| compound | symmetry | theory | remark | result |
|---|---|---|---|---|
| Sn2InMgSe5 | No. 36 | r²SCAN+rVV10 | - | states at the Fermi level per eV per atom of its element (In 5s) 0.002; states at the Fermi level per eV per atom of its element (In 5p) 0.004; states at the Fermi level per eV per atom of its element (Sn 5s) 0.17; states at the Fermi level per eV per atom of its element (Sn 5p) 0.10; states at the Fermi level per eV per atom of its element (Se 4p) 0.18 |
| GaZn3Ag4Ca2 | No. 115 | r²SCAN | - | field gradient Vzz (Ca) 1.11 ×10²¹ V/m²; field gradient's asymmetry (Ca) 0.23; quadrupole coupling size (Ca) 1.09 MHz; highest NQR line (Ca) 0.233 MHz; field gradient Vzz (Ga) -4.56 ×10²¹ V/m²; field gradient's asymmetry (Ga) 0.00 |
| PbSbS2Cl | P21/m | r²SCAN+SOC | - | valence spin splitting 0.00 meV; valence spin splitting coefficient α 0.00 eV Å; conduction spin splitting 0.00 meV; conduction spin splitting coefficient α 0.00 eV Å |
| Ba2FeTeO6 | I4/mmm | r²SCAN+U | - | hole mass (in the ab plane) 2.3 m_e |
| ErHP4O12 | No. 14 | r²SCAN | 4f levels left out | calculated least direct gap 6.54 eV |
| Sc4Rh2Pd | R-3m | r²SCAN | - | mean interband ε2 from 800 to 2500 nm 30 |
| Cu3Sr2Si5 | No. 72 | r²SCAN | - | absorption of a small sphere in water (400 to 700 nm) 14 μm²/μm³; absorption of a small sphere in water (700 to 1350 nm) 6.9 μm²/μm³ |
| MgMnPa2O8 | C2 | r²SCAN | - | nearest neighbours (Mn–O) 1.88 Å; nearest neighbours (Mg–O) 2.02 Å; nearest neighbours (Pa–O) 2.11 Å |
| Te2Se | No. 63 | r²SCAN+rVV10 | - | volume 33.0 Å³ per atom |
| RbCO3 | C2/c | r²SCAN | - | mean Bader basin volume (Rb) 25.8 Å³; mean Bader basin volume (C) 3.5 Å³; mean Bader basin volume (O) 16.0 Å³ |
| (CH6N3)(BF4) | R3m | r²SCAN+rVV10 | - | quadrupole coupling size (N) 4.27 MHz; highest NQR line (N) 3.54 MHz |
| La5GeSi2 | No. 140 | r²SCAN | - | formation energy -0.73 eV per atom |